First-principles data

ThTaB4 [Cmmm], (131) surface
functional: r2SCAN+rVV10
work function: 3.71 eV

InMo₃S₃ [P6₃/m]
functional: r2SCAN+rVV10
volumetric mass density: 5.93 g/cm3
decomposition energy ΔEd (compound minus competing phases): 41 meV/atom
cohesive energy of the solid: 4.87 eV atom⁻¹

Fe₂CoSn [F4̄3m]
functional: r²SCAN
net magnetization: 1.59 μ_B/atom

Ba4Sb2O9 [P63/m]
functional: r²SCAN
volumetric mass density: 5.85 g/cm3
decomposition energy ΔEd (compound minus competing phases): -21 meV/atom
cohesive energy of the solid: 5.05 eV atom⁻¹

KMgAs [P4/nmm], (001) surface
functional: r2SCAN+rVV10
ionization energy: 2.13 eV

MgGeTeO6 [P-31c], O vacancy
functional: r2SCAN, against HSE06's band edges
donor CTL below the CB minimum: 2.50 eV
energy separation between the deepest defect level and the nearest band edge: 2.23 eV

tetragonal strontium magnesium tungstate
functional: HSE06 with spin-orbit coupling where it matters, over all directions
CBM effective mass: 1.41 mₑ

orthorhombic HoRhO₃
functional: the study of doping limits (r2SCAN, against HSE06's band edges)
depth of the n-type pinning level below the bottom of the conduction band: 0.647 eV
EF − EV at the p-type doping limit: -1.18 eV